Simulation summary

## OsSbAs in Pmn21
DFT-r2SCAN results
atomic volume: 19 Å³ per atom

## KAcTe2 in Fm-3m
r2SCANh results
atomic volume: 34 Å³ per atom

## Al2H7K in P-1
DFT-r2SCAN results
atomic volume: 11 Å³ per atom

## B4C3 in P6_3/m
DFT-r2SCAN results
atomic volume: 8 Å³ per atom